Crystal; Symmetry; System; Functional; Remark; Mean electron mass [electron masses]
MgCu2SiS4; I-42m; -; r²SCAN; -; 0.28
ordered OsSi0.5Ge0.5; P21; -; PBEsol; doubtful; 1.39
In4AlAs5; I-4; -; r²SCAN; -; 0.04
Rb2ZnAsH; P21/m; -; HSE12s; -; 0.39
BPSe4; I-4; -; WC; -; 1.17
AgInGeO4; I-4; -; r²SCAN; -; 0.29
KCuC2; P4/mmm; -; PBEsol; -; 0.53
CsRbTe3; Cmc21; -; r²SCAN; -; 0.46
ZrO2; Pbcn; -; r²SCAN; -; 1.57
Cs2RbCrF6; Fm-3m; -; r2SCAN+rVV10; -; 2.32
Ba3Sr3S2Te2Se2; P2/m; -; PBEsol; -; 0.36
Ga4SiGeTe2; I-4; -; PBEsol; -; 0.04
BiAl2BO6; C2; -; PBEsol; -; 0.84
Be2Cu4SnGeS8; C2; -; PBEsol+U; doubtful; 0.23
GaB5N6; P-62m; -; rev-vdW-DF2; -; 0.98
BaSrPbF6; Imm2; -; PBEsol; -; 0.90
Na2LiPSe4; I-4; -; PBEsol+D3(BJ); -; 0.83
SrCaGe; P4/nmm; -; r²SCAN; -; 0.37
Rb2AgAuH6; I4/mmm; -; LAK; doubtful; 0.93
Li2YLuF8; I-4; -; PBEsol; -; 0.58
HgVO3; P-1; two-dimensional crystal, 1L nanosheet; r2SCAN+D3(BJ); -; 1.61
AlGa2S3; Cm; -; r2SCAN+D3(BJ); doubtful; 0.37
Al2TeSe4; I4/m; -; r2SCAN+D4; -; 0.67
double perovskite Ca2AlTaO6; -; -; r²SCAN; -; 1.42
RaPbTeO6; P312; -; r2SCAN+rVV10; -; 0.41
ScCuOS; P4/nmm; -; LDA; doubtful; 0.44
PbCd3Se2TeS; Fmm2; -; WC; -; 0.23
ScInAlN3; C2/c; -; HISS; -; 0.61
Ag4Hg2Sn2Se3S5; P1; -; r²SCAN; doubtful: the gap is so narrow that the bands may be inverted; 0.06
Hf4PtS10; C2/m; -; rVV10; doubtful; 0.99
ZrS2I2; C2/m; -; r2SCAN+D3(BJ); -; 1.57
Tl2CSe3; C2/c; -; mBEEF; doubtful; 1.52